Simulation summary

Within HISS, the Rb₂TiCl₄Br₂ (100) surface (I4/mmm) (14.3 Å thick layer) is found to have an electron affinity of 4.3 eV.

The neutral v_N defect (next to 4 Cr, 1 Ti and 1 Zr) in CrTiZrN₃ (I4mm) (30-site supercell) was studied in DFT (r2SCAN) (remark: doubtful), where its mean outward shift of the defect site's first shell of neighbours equals 0.028 Å and its largest shift of a host atom equals 0.047 Å.

Cd₃ZnSe₃Te (Cm) was studied in hybrid DFT (HSE06), where its volume equals 29 Å³/atom.

the lead metastannate (112̄0) surface (R3̄c) (8.7 Å thick layer) was studied in hybrid DFT (HSE06), where its surface energy equals 1.1 J/m2.

A sheet of InGa5Se2S4 (Cm) (2 layers) was studied in HSE06+D3, where its cleavage energy equals 0.2 J/m2.

Within rVV10, Hf₂Ti₂SSe₇ (P3m1) is found to have an elastic constant C44 of 11.91 GPa and a Poisson's ratio (Hill average) of 0.241.

Within SevenNet-l3i5 (machine-learned potential), IrNi₃B₂ (C2/m) (remark: doubtful: it relaxed to a cell whose proportions differ from the given one's by over 8%) is found to have an energy of formation of -0.2 eV/atom.

Within DFT-PBEsol, the Fe₂Co (110) surface (I4/mmm) (9.9 Å thick layer) is found to have a surface energy of 2.8 J/m2.

the ordered Cd₀.₅Zn₀.₅O (100) surface (Pna2₁) (5.9 Å thick layer) was studied in optPBE-vdW (remark: doubtful: it includes the strain energy of another functional's geometry), where its surface energy equals 0.9 J/m2.

Cu₂PSe₄ (I4̄2m) was studied in r2SCAN+SOC, where its density of states within about 0.2 eV of the Fermi level equals 0.825 states/eV per atom.

LuSF (R3̄m) was studied in TM, where its calculated smallest direct gap equals 3.262 eV.

Within hybrid DFT (HSE06), the neutral Se_Nb defect in LiAg₂NbSe₄ (P4̄2m) (32-site supercell) is found to have a calculated widest gap near the Fermi level of 2.045 eV and a calculated gap between filled and empty levels of 0.000 eV.

Within hybrid DFT (HSE06), Sn substituting for Mg in MgMn2Rh3 (P4/mmm) (1 in 4) is found to have a density of states within about 0.4 eV of the Fermi level of 0.526 states/eV per atom, a spin polarisation near the Fermi level of 28.05 %, a net spin moment of the cell of 39 μB and a largest spin moment on one atom of 4.223 μB.

Within DFT (LDA), the neutral Inᵢ defect in In₅Ga₃Se₇S (P1) (32-site supercell) is found to have a calculated widest gap near the Fermi level of 0.579 eV and a calculated gap between filled and empty levels of 0.000 eV.

A (110) film of Au₂Al (with a thickness of about 8 Å) was studied in DFT (r2SCAN) (remark: doubtful), where its work function equals 4.7 eV.

Within DFT-PBEsol, the (100) surface of CaPtH4 (Immm) (11.6 Å film) is found to have an electron affinity of 3.9 eV.